First-principles data

Cl_O defect in amorphous InGaZnO4, where the host O had one 1.83 Å bond to Ga and three bonds to In of 2.11, 2.18 and 2.27 Å
functional: HSE06 (relaxed in HSE06)
remark: a learned potential made the glass; not checked against measurements; one site in one model; the ion has left its site, so it's more like an interstitial near a neutral vacancy; includes a lasting rearrangement of the glass; a lower form of another sort isn't counted
transition level ε(+/-) measured down from the CBM: 0.29 eV